Sc6ZnS4 (Cmcm) by r2SCAN → spectral width of the hyperbolic region 0.00 eV, chroma C* 14, color coordinate L* 75, a* value 6, yellowness (b*) 13, lowest plasma energy ħω_p over all polarisations 2.19 eV
AuAgK (Pmma) by r2SCAN+rVV10 → spectral width of the hyperbolic region 1.55 eV, chroma C* 17, color coordinate L* 82, a* value -2, yellowness (b*) 17, lowest plasma energy ħω_p over all polarisations 3.37 eV